Calculated properties

Formula; Symmetry; Case; Functional; Remark; Result; measured
Li1 Mo3 Se3; #147; -; r2SCAN+rVV10; -; volume 20.2 Å³ per atom; -
Fe5 V3 Zn2; #65; -; r2SCAN; -; magnetic moment 0.00 μB per atom; -
Al1 O4 P1; #82; -; the RPA on formation and cohesion (on r2SCAN's orbitals); -; "formation energy by the RPA -2.86 eV per atom; cohesive energy by the RPA 5.59 eV per atom"; Al1 O4 P1 (phase not stated): formation enthalpy = -1733.8 kJ/mol, or -2.9949 eV/atom (single crystal, 298 K)
SrNbVO6; Pna21; -; r2SCAN; -; volume 12.9 Å³ per atom; -
La2 O6 Pd1 Si1; #107; -; r2SCAN; -; "density 6.90 g/cm³; energy above competing phases 303 meV/atom; cohesive energy 6.07 eV/atom"; -
MoCo; Cmme; double counting: fixed, bands: r2scan, kelvin: 600; r2SCAN+DMFT at 600 K with a fixed double counting, paramagnetic; -; "paramagnet's gap by DMFT 0.0 eV; paramagnet's largest lasting local moment along one axis by DMFT 0.72 μB; largest instantaneous local moment along one axis by DMFT 1.73 μB"; -
Dy1 F6 K3; #189; -; r2SCAN; 4f moments left out; magnetic moment 0.00 μB per atom; -
In3 O6 W1; #10; -; r2SCAN; -; magnetic moment 0.00 μB per atom; -
Ge1 O6 Ru1 Ti1; #35; -; r2SCAN; -; "density 5.81 g/cm³; energy above competing phases 35 meV/atom; cohesive energy 5.62 eV/atom"; -
S5 Sn1 V1 Y1; #6; -; r2SCAN+rVV10; the magnetic order is undecided; "largest atomic moment 1.81 μB; magnetisation 0.13 T; size of the spin polarisation at Fermi level 45 %; lead of parallel spins over the best other order 0.0 meV per magnetic atom"; -
Ga3 La1 O3; #160; -; r2SCAN; -; "density 5.52 g/cm³; energy above competing phases 252 meV/atom; cohesive energy 4.86 eV/atom; states at Fermi level 0.10 per eV per atom"; -
C1 Ga2 Mn2; #194; -; r2SCAN; -; "shear modulus 78 GPa; Young's modulus 192 GPa"; -
NH4CuF3; Pna21; -; r2SCAN; -; bulk modulus 53 GPa; -
Si5 Y1; #1; -; r2SCAN; -; formation energy -0.27 eV per atom; -
Fe2Ni2Ir; P21/m; -; r2SCAN; -; volume 12.2 Å³ per atom; -
Al3 Os1 Pa2; #194; -; r2SCAN; -; formation energy -0.45 eV per atom; -